Computed values

## SrCa₂SbN [P4/mmm], electrons as charge carriers
HSE06 + spin-orbit coupling results
Seebeck coefficient at 600 K (doping 1e+18 per cm³): -492 μV/K
Seebeck coefficient at 600 K (doping 1e+19 per cm³): -297 μV/K
Seebeck coefficient at 600 K (doping 1e+20 per cm³): -127 μV/K

## tin selenide (SnSe₅) [C2/m]
r2SCAN + spin-orbit coupling results
remark: The undoped crystal's own electrons and holes change the coefficient by 10 μV/K or more up to 10¹⁸ per cm³ at 600 K and up to 10¹⁹ at 900 K, and the second set's often at heavier doping and lower temperature too. Those values, of which some even have their sign reversed, hang on the gap, and on giving electrons and holes the same relaxation time. r2SCAN usually makes a gap too narrow. HSE06 gives these bands a gap of 0.76 eV
undoped Seebeck coefficient (300 K): -246 μV/K
undoped Seebeck coefficient (600 K): -163 μV/K
undoped Seebeck coefficient (900 K): -154 μV/K

## silver magnesium platinum oxide (AgMgPt₂O₆) [Cmmm]
DFT-HSE06 results
electronic permittivity: 7.06
refractive index: 2.66
birefringence: 0.147
reflectance below the gap: 0.205
electronic polarisability: 18.4 Å³ per formula unit

## AgCuHgGeS₄ [I4̄]
HSE06 + spin-orbit coupling results
undoped conductivity over relaxation time (600 K): 0.00023 ×10¹⁸ per Ω m s
undoped conductivity over relaxation time (900 K): 0.013 ×10¹⁸ per Ω m s

## SiTe₂ [P2₁/c], for T = 600 K
r2SCAN+rVV10 results
cubic forces at classical thermal displacements percent of harmonic: 26
four phonon percent of heat carrying phonons scattering: 18
tunnelling percent of conductivity: 13

## Sr2Mn3Sb2O2 [I4/mmm]
DFT-r2SCAN results
mean phonon frequency: 175 cm-1
Debye temperature of the mean phonon frequency: 335 K
widest phonon gap: 7 cm-1
zero point energy: 32.5 meV/atom
isochoric specific heat at 298 K: 0.340 J/(g K)

## Sr₄AsNTe [Cmcm], holes
r2SCAN + spin-orbit coupling results
remark: The undoped crystal's own electrons and holes change the coefficient by 10 μV/K or more up to 10¹⁸ per cm³ at 600 K and up to 10¹⁹ at 900 K, and the second set's often at heavier doping and lower temperature too. Those values hang on the gap, and on giving electrons and holes the same relaxation time. r2SCAN usually makes a gap too narrow. HSE06 gives these bands a gap of 1.13 eV
Seebeck coefficient at 600 K (doping 1e+18 per cm³): 599 μV/K
Seebeck coefficient at 600 K (doping 1e+19 per cm³): 412 μV/K
Seebeck coefficient at 600 K (doping 1e+20 per cm³): 225 μV/K
Seebeck coefficient at 600 K (doping 1e+21 per cm³): 79 μV/K

## barium zinc bismuth phosphide (Ba₂ZnBiP) [P2₁/m], holes
HSE06 + spin-orbit coupling results
Seebeck coefficient at 600 K (doping 1e+18 per cm³): 438 μV/K
Seebeck coefficient at 600 K (doping 1e+19 per cm³): 255 μV/K
Seebeck coefficient at 600 K (doping 1e+20 per cm³): 110 μV/K

## sodium plutonium oxide (Na₅PuO₆) [C2/m], for T = 300 K
DFT-r2SCAN results
lattice thermal conductivity: 2.5 W/(m K)
isotopically pure lattice thermal conductivity: 2.5 W/(m K)
lattice thermal conductivity in 100 nm grains: 2.0 W/(m K)
lattice thermal diffusivity: 0.93 mm²/s
isochoric heat capacity: 2.71 MJ/(m³ K)
heat capacity weighted anharmonic linewidth percent of frequency: 5.3

## lead selenide (Pb₂Se₅) [P1], holes
r2SCAN + spin-orbit coupling results
remark: The undoped crystal's own electrons and holes change the coefficient by 10 μV/K or more up to 10¹⁸ per cm³ at 300 K, up to 10¹⁹ at 600 K and up to 10²⁰ at 900 K, and the second set's often at heavier doping and lower temperature too. Those values, of which some even have their sign reversed, hang on the gap, and on giving electrons and holes the same relaxation time. r2SCAN usually makes a gap too narrow. HSE06 gives these bands a gap of 0.59 eV
Seebeck coefficient at 600 K (doping 1e+18 per cm³): -128 μV/K
Seebeck coefficient at 600 K (doping 1e+19 per cm³): 73 μV/K
Seebeck coefficient at 600 K (doping 1e+20 per cm³): 205 μV/K
Seebeck coefficient at 600 K (doping 1e+21 per cm³): 101 μV/K

## calcium tungsten oxide (Ca₂W₃O₈) [Cm], holes
HSE06 + spin-orbit coupling results
Seebeck coefficient at 900 K (doping 1e+18 per cm³): 784 μV/K
Seebeck coefficient at 900 K (doping 1e+19 per cm³): 586 μV/K
Seebeck coefficient at 900 K (doping 1e+20 per cm³): 387 μV/K
Seebeck coefficient at 900 K (doping 1e+21 per cm³): 186 μV/K

## calcium vanadium oxide (Ca₂V₃O₈) [C2/m]
r2SCAN+U results
percent change of axes for 1 percent of volume (a): 0.42
percent change of axes for 1 percent of volume (b): 0.36
percent change of axes for 1 percent of volume (c): 0.24

## copper oxide (Cu₂O) [Fd3̄m]
DFT-r2SCAN results
mean longitudinal polar phonon: 59 meV

## gold niobium telluride (Au₃NbTe₄) [P4̄3m], holes
HSE06 + spin-orbit coupling results
Seebeck coefficient at 900 K (doping 1e+18 per cm³): 584 μV/K
Seebeck coefficient at 900 K (doping 1e+19 per cm³): 389 μV/K
Seebeck coefficient at 900 K (doping 1e+20 per cm³): 210 μV/K
Seebeck coefficient at 900 K (doping 1e+21 per cm³): 109 μV/K

## MgGeTeO₆ [P3̄1c], for T = 600 K
DFT-r2SCAN results
lattice thermal conductivity within one 100 nm grain (a): 5.4 W/(m K)
lattice thermal conductivity within one 100 nm grain (b): 5.4 W/(m K)
lattice thermal conductivity within one 100 nm grain (c): 2.6 W/(m K)

## rock-salt YAs, holes
r2SCAN + spin-orbit coupling results
remark: The undoped crystal's own electrons and holes change the coefficient by 10 μV/K or more up to 10²⁰ per cm³ at 300 K, up to 10²⁰ at 600 K and up to 10²¹ at 900 K, and the second set's often at heavier doping and lower temperature too. Those values, of which some even have their sign reversed, hang on the overlap, and on giving electrons and holes the same relaxation time. r2SCAN can close a real gap. HSE06 gives these bands no gap
Seebeck coefficient at 600 K (doping 1e+18 per cm³): -18 μV/K
Seebeck coefficient at 600 K (doping 1e+19 per cm³): -17 μV/K
Seebeck coefficient at 600 K (doping 1e+20 per cm³): -14 μV/K
Seebeck coefficient at 600 K (doping 1e+21 per cm³): 32 μV/K